[HSE06] zinc-blende GaP in F-43m, vacancy of Ga, net spin 2 μB at charge -1 and 1 μB at charge -2: (−1/−2) charge transition level above the VBM = 0.82 eV, (−1/−2) charge transition level below the CBM = 1.44 eV
[HSE06 on r2SCAN geometries] an extra Y atom in hydrogenated amorphous silicon carbonitride (SiCN:H) with 21% H, mean over cells' lowest sites (remark: not checked against measurements; the glass is a bond-switching model; the guest binds to a flaw of the glass in some cells): (+3/+1) charge transition level above the VBM = 1.19 eV, (+1/0) charge transition level above the VBM = 2.82 eV
[HSE06] monoclinic ZrO2 in P21/c, Be on Zr's site, net spin 0 μB at charge 0 and 1 μB at charge -1, in a metastable form at charge -1 (remark: it has rearranged away from the named sites; the same atoms are lower as another defect; one charge is never the lowest (negative U)): (0/−1) charge transition level above the VBM = 2.05 eV, (0/−1) charge transition level below the CBM = 3.24 eV
[HSE06] zinc-blende Si0.5Ge0.5 in F-43m, cubic, complex of O at an interstitial site and H at an interstitial site, ordered-alloy cell, spin magnetization 0 μB with defect charge +1 and 1 μB with defect charge 0, defect charge 0 taken in a metastable atomic arrangement (remark: one charge is never the lowest (negative U); one charge would lose its carrier to a band; depends on the cell's size): (+1/0) charge transition level above the VBM = 1.10 eV, (+1/0) charge transition level below the CBM = 0.00 eV
[r2SCAN+rVV10+SOC] free-standing 2H-MoS2 monolayer containing Al_Mo beside V_S (remark: such values missed their lab check): (−1/−2) charge transition level above the VBM = 2.15 eV, (−1/−2) charge transition level below the CBM = -0.42 eV, position of the -1/-2 defect transition level relative to E_vac = -3.98 eV
[r2SCAN] wurtzite BeO, Be vacancy defect, spin-polarized, total moment 3 μB at charge state +1 and 2 μB at charge state 0 (remark: this method missed its lab check): (+1/0) charge transition level above the VBM = 0.47 eV, (+1/0) charge transition level below the CBM = 8.08 eV
[G0W0 from r2SCAN + r2SCAN relaxation energies] Si2CN4 in Aea2, orthorhombic, K replacing Si (remark: an unsure finite-size correction; the host's gap may be too narrow; not converged with the cell's size; not checked against measurements): (−2/−3) charge transition level above the VBM = 3.09 eV
[HSE06] ordered Hf0.5Zr0.5O2 in Pc, monoclinic, complex of Ta replacing Hf and Ga replacing Hf, chemically ordered alloy, most stable configuration at every charge state (remark: its two charges lie on unlike sites or axes; not checked against measurements): (−1/−2) charge transition level above the VBM = 5.16 eV, pressure coefficient of the (-1/-2) transition level relative to the valence band maximum = 41 meV/GPa, d(E_C − E_T)/dp, -1/-2 level = -30 meV/GPa
[HSE06] alpha-Al2O3 in R-3c, rhombohedral, complex of Ge replacing Al and F replacing O, lowest-energy structure taken separately for each charge (remark: the pair may not be bound; its two charges lie on unlike sites or axes; not checked against measurements): (+2/0) charge transition level above the VBM = 4.65 eV, pressure coefficient of the (+2/0) transition level relative to the valence band maximum = 22 meV/GPa, d(E_C − E_T)/dp, +2/0 level = 29 meV/GPa
[HISS] diamond cubic Si in Fd-3m, C on Si's site next to C on Si's site, net spin 0 μB at charge 0 and 1 μB at charge -1 (remark: the spin is unsure; may be a broken-symmetry spin state; the pair isn't bound at some charges; this method missed its lab check): (0/−1) charge transition level above the VBM = 0.81 eV, (0/−1) charge transition level below the CBM = 0.62 eV
[r2SCAN+rVV10 with HSE06 band edges + a hydrogenic model with r2SCAN's band mass] Al4Sb3As in P-43m, Se on Sb's site, an ordered alloy (remark: spin-orbit coupling matters here, and is left out; this method missed its lab check): (+1/0) charge transition level above the VBM = 1.40 eV, (+1/0) charge transition level below the CBM = 0.02 eV
[HSE06] stibnite (Sb2S3), N at an interstitial site (remark: a lower state may be missing; an unsure finite-size correction; a charge may not be stable; this method missed its lab check): (+5/+4) charge transition level above the VBM = 0.31 eV, (+5/+4) charge transition level below the CBM = 1.53 eV